First-principles data

Calculations on Bi2 Sn1 Sr2 (P4/mbm) with r²SCAN+rVV10 yield a bare plasma frequency ω$_{pl}$ of 4.00 eV, a r.m.s. Fermi speed of 6.15 ×10⁵ m/s, an interconnect figure of merit ρλ of 21.0 ×10⁻¹⁶ Ω m², a minimum plasma frequency of 3.55 eV, a largest principal value of ω$_{p}$ of 4.21 eV and a resistivity scaling figure of merit ρλ for the best axis of 19.1 ×10⁻¹⁶ Ω m². Calculations on Th2Ni17-type Ti$_{2}$Be$_{17}$ with r2SCAN yield a bare plasma frequency ω$_{pl}$ of 3.80 eV, a r.m.s. Fermi speed of 5.34 ×10⁵ m/s, an interconnect figure of merit ρλ of 19.4 ×10⁻¹⁶ Ω m², a minimum plasma frequency of 3.54 eV, a largest principal value of ω$_{p}$ of 4.28 eV and a resistivity scaling figure of merit ρλ for the best axis of 14.9 ×10⁻¹⁶ Ω m². Calculations on As4 La2 Ni3 (P$\bar{4}$m2) with r2SCAN yield a bare plasma frequency ω$_{pl}$ of 3.54 eV, a r.m.s. Fermi speed of 4.57 ×10⁵ m/s, an interconnect figure of merit ρλ of 19.1 ×10⁻¹⁶ Ω m², a minimum plasma frequency of 3.14 eV, a largest principal value of ω$_{p}$ of 3.72 eV and a resistivity scaling figure of merit ρλ for the best axis of 17.3 ×10⁻¹⁶ Ω m². Calculations on Pd8Sb2P (C2/m) with r2SCAN yield a bare plasma frequency ω$_{pl}$ of 4.18 eV, a r.m.s. Fermi speed of 5.30 ×10⁵ m/s, an interconnect figure of merit ρλ of 16.0 ×10⁻¹⁶ Ω m², a minimum plasma frequency of 2.81 eV, a largest principal value of ω$_{p}$ of 5.25 eV and a resistivity scaling figure of merit ρλ for the best axis of 11.1 ×10⁻¹⁶ Ω m². With r2SCAN, we obtain for Ca2 Mg1 Pd3 (R$\bar{3}$m) a bare plasma frequency ω$_{pl}$ of 4.71 eV, a r.m.s. Fermi speed of 7.35 ×10⁵ m/s, an interconnect figure of merit ρλ of 17.0 ×10⁻¹⁶ Ω m², a minimum plasma frequency of 4.35 eV, a largest principal value of ω$_{p}$ of 5.36 eV and a resistivity scaling figure of merit ρλ for the best axis of 13.8 ×10⁻¹⁶ Ω m². With r2SCAN, we obtain for Ca2 Ge4 Pt3 Ta1 (P$\bar{4}$m2) a bare plasma frequency ω$_{pl}$ of 3.44 eV, a r.m.s. Fermi speed of 4.79 ×10⁵ m/s, an interconnect figure of merit ρλ of 22.9 ×10⁻¹⁶ Ω m², a minimum plasma frequency of 1.16 eV, a largest principal value of ω$_{p}$ of 4.13 eV and a resistivity scaling figure of merit ρλ for the best axis of 16.4 ×10⁻¹⁶ Ω m². With r2SCAN, we obtain for Hf1 W4 Zr1 (F$\bar{4}$3m) a bare plasma frequency ω$_{pl}$ of 4.60 eV, a r.m.s. Fermi speed of 6.28 ×10⁵ m/s and an interconnect figure of merit ρλ of 16.0 ×10⁻¹⁶ Ω m². With r2SCAN, we obtain for Cr1 Si2 Y1 (Cmcm) a bare plasma frequency ω$_{pl}$ of 2.37 eV, a r.m.s. Fermi speed of 3.68 ×10⁵ m/s, an interconnect figure of merit ρλ of 36.0 ×10⁻¹⁶ Ω m², a minimum plasma frequency of 1.53 eV, a largest principal value of ω$_{p}$ of 2.98 eV and a resistivity scaling figure of merit ρλ for the best axis of 25.2 ×10⁻¹⁶ Ω m².